First-principles data

| Compound | Case | Method | Remark | Log10 of the rate constant of the reaction from the adsorbed state in s⁻¹ (250 °C) |
|---|---|---|---|---|
| amorphous HfO$_2$ with 6.7×10¹⁴ OH/cm² | reaction O-H* + HfCpCl3 → O-HfCl3* + CpH (HfCpCl3 = trichloro(cyclopentadienyl)hafnium) at a full inhibitor layer of butanethiol (bound by BuSH + OH* → C4H9S* + H2O; 3.3 per nm²), 1.19 nm² supercell, gas pressure 10 Pa | transition-state theory on optB88-vdW//r2SCAN+rVV10 | not checked against measurements; an unconfirmed saddle; one patch of a glass that a learned potential made; with estimated vibrations | -6.7 |